{"formula": "alpha-Al2O3", "sg": "R-3c", "case": "Pd on Al's site, charge -2, spin 1/2, about C1 symmetry, nucleus: O with 3 Al at 1.77 to 1.86 Å and 1 Pd at 2.10 Å, 2.1 Å from the atom with the most spin", "xc": "HSE06", "principal component of A(¹⁷O) with the smallest absolute value [MHz]": -10.9, "¹⁷O A-tensor eigenvalue of intermediate magnitude [MHz]": -11.5, "¹⁷O HFC principal value Aii (greatest in magnitude) [MHz]": -28.6, "core-polarization contribution to the ¹⁷O isotropic hyperfine coupling constant [MHz]": 3.89}
{"formula": "hydroxylated α-cristobalite SiO2(101) (single silanols, 4.9 OH/nm²)", "case": "surface O atom (bonded to Si, and to Bi of the adsorbate; 0.4 Å below the adsorbate-free surface's top heavy atom) beside the adsorbed product of the step O-BiCl2* + Sb(SiMe3)3 → O-BiCl(Sb(SiMe3)2)* + SiMe3Cl (earlier: BiCl3 binds at O-H and loses Cl as HCl), surface coverage 0.61 nm⁻²", "xc": "HSE06 ΔSCF on r2SCAN+rVV10 geometries", "remark": "its lab check passed, but had no case like this; the product may have lower forms; less sure, as electrons probably drifted into a level that the hole pulls down", "O 1s binding energy (referenced to the vacuum level of the adsorbate-free surface, calibrated to one measured line) [eV]": 536.22, "binding energy offset of the oxygen 1s photoemission peak from the substrate's own peak [eV]": -1.73}